Simulation summary

Pb2ZrTiO6 (PZT 50/50) (P4/mmm) by SevenNet-l3i5 (machine-learned potential) (remark: without LO-TO splitting) => top optical phonon 720 cm-1
HfTa2C3 (Cmmm) by rSCAN (remark: doubtful: it includes the strain energy of another functional's geometry) => energy relative to the I4/mmm order -4.325 meV/atom